Computed values

TaNb2Mo3 (Cmmm) | DFT-LDA | volume: 16.1 Å3/atom
MgBeGeSiAs4 (I-4) | HSE06 hybrid DFT (remark: without LO-TO splitting) | top zone-centre optical mode: 484 cm^-1
In2B5N6P (R3m) | DFT-LDA | volume: 9.0 Å3/atom
monoclinic sodium aurate (NaAuO₂) (C2/m) | r2SCAN meta-GGA | computed E_gap: 1.58 eV
orthorhombic Lu2 Mn3 Ni1 Si4 (C222) | HSE06 hybrid DFT (remark: doubtful) | lowest zone-center optical phonon frequency (negative if imaginary): 91.53 cm^-1
rhombohedral Ga1 H2 N1 (R3m) | r²SCAN+D4 | volume: 10.2 Å3/atom
Ni2AuSn2 (P3m1), at 3 GPa | HSE06 hybrid DFT | lowest zone-center optical phonon frequency (negative if imaginary): 73.26 cm^-1
monoclinic As2 Ga6 P3 Sb1 (Cm) | r²SCAN+rVV10 | ΔHf: -0.39 eV/atom
cubic gallium(III) arsenate (GaAsO₄) (F4̄3m) | HSE06 hybrid DFT | computed E_gap: 4.99 eV
monoclinic Ba1 Ge2 Se8 Sr3 (Pm) | DFT-LDA (remark: doubtful: it includes the strain energy of another functional's geometry) | ΔHf: -1.29 eV/atom
cubic ordered Rb₁.₇₅Li₀.₂₅O (P4̄3m) | r2SCAN meta-GGA | harmonic average of the effective mass of holes over crystal directions: 3.352 m₀
tetragonal Ga4 S1 Sn2 Te1 (I4̄) | WC (remark: doubtful: it includes the strain energy of another functional's geometry) | ΔHf: -0.16 eV/atom
monoclinic silicon monoarsenide, at 1.5 gigapascals | rVV10 | lowest zone-center optical phonon frequency (negative if imaginary): 67.74 cm^-1
rhombohedral As1 B5 P2 Sb2 (R3m) | DFT (PBEsol) | volume: 14.4 Å3/atom
cubic Al1 Ir1 Ti1 Zn1 (F4̄3m), uniaxial [111] strain of -1% | r2SCAN meta-GGA | E_strained − E_unstrained: 1.472 meV/atom | uniaxial stress (tension positive): -3.168 GPa
Au2Ag2SnSb (R3m) | DFT (PBEsol) | density of states within about 0.2 eV of the Fermi energy: 0.315 states/eV per atom | modulus of rigidity (Hill average): 7.99 GPa | VRH Young's modulus: 23.26 GPa | single-crystal elastic constant C11: 90.05 GPa | single-crystal elastic constant C12: 79.07 GPa | single-crystal elastic constant C13: 85.29 GPa
W2NiAl3 (R-3m), -4.5% uniaxial strain along [0001] | PBEsol+DMFT | largest long-lived d-shell local moment in the paramagnetic state: 0.015 μ_B | largest unscreened (instantaneous) d-shell local moment: 0.937 μ_B | mass enhancement m*/m: 1.026
orthorhombic Mo2 Sb1 Sn3 (Fmm2) | HSE06 hybrid DFT (remark: without LO-TO splitting) | top zone-centre optical mode: 236 cm^-1
monoclinic Ca3 Pb1 Se6 Sn2 (C2/m) | WC (remark: doubtful: it includes the strain energy of another functional's geometry) | mixing energy relative to CaPbSe₂ and CaSnSe₂ in the P4/mmm structure: 0.520 meV/atom
monoclinic Ag2 Br4 Pb1 (C2/m) | HSE06 hybrid DFT (remark: without LO-TO splitting) | top zone-centre optical mode: 152 cm^-1
tetragonal ordered Zr₂Si₀.₇₅Ge₀.₂₅ (P422) | MACE-MPA-0 (machine-learned potential) | volume: 19.5 Å3/atom
cubic Ru1 Te1 Ti1 (F4̄3m), in the unit cell of TiFeTe | GW (G0W0@r²SCAN) | computed min. direct gap: 2.139 eV
triclinic ordered Si₀.₅Ge₀.₅O₂ (P1), at 6 gigapascals | rigid-ion Morse (force field) | volume: 11.5 Å3/atom
tetragonal Bi1 Cs2 F5 O1 (I4mm) | SevenNet-l3i5 (machine-learned potential) | bulk modulus K: 11 GPa
tetragonal Cs2 F5 Mo1 (P4/mmm) | DFT-LDA (remark: not the ground state) | lowest zone-center optical phonon frequency (negative if imaginary): 56.62 cm^-1
Sn4Se3Te (R-3m) | GAM (remark: without LO-TO splitting) | top zone-centre optical mode: 133 cm^-1
AgHg2GaS4 (I-42m) | DFT (PBEsol) | volume: 23.1 Å3/atom
ferroelectric lithium metaniobate (R3c) | RPA@r²SCAN | ΔHf: -2.71 eV/atom [measured: formation enthalpy -1338 kJ/mol]
cubic Au1 Ca1 Cu1 La1 (F4̄3m) | r²SCAN-L | ΔHf: -0.48 eV/atom
LiAcPb2Se4 (I4/mmm) | r2SCAN meta-GGA (remark: doubtful) | average ε∞: 10.77 | long-wavelength index of refraction (isotropic average): 3.281
tetragonal Cu4 S4 Zr1 (I4̄2m), under biaxial strain of -1.6% in the (110) plane | DFT (PBEsol) | lowest zone-center optical phonon frequency (negative if imaginary): 50.78 cm^-1 | average ε∞: 9.396 | long-wavelength index of refraction (isotropic average): 3.065
TiRuCu (I4mm) | RPA@r²SCAN | ΔHf: -0.23 eV/atom